DFT results

cubic Ru [Fm-3m] (stretched along [100] with all other stress components relaxed to a constant 2 GPa hydrostatic tension, stress and strain in excess of their hydrostatic values) was studied in r2SCAN meta-GGA (remark: past the first instability in r2SCAN), where its stiffness of the softest long-wavelength acoustic mode at a tensile strain of 7.5% equals 121.1 GPa, its stiffness of the softest long-wavelength acoustic mode at a tensile strain of 12.5% equals 112.4 GPa and its stiffness of the softest long-wavelength acoustic mode at a tensile strain of 20% equals 39.9 GPa.